According to HSE06 hybrid DFT, ordered Ta0.25Nb0.75Mo (Pmmm) has a compression modulus of 239 GPa. At the GGA-PBEsol level, Al6CuCa (P4/mmm) shows an average volume per atom of 18.6 Å³/atom.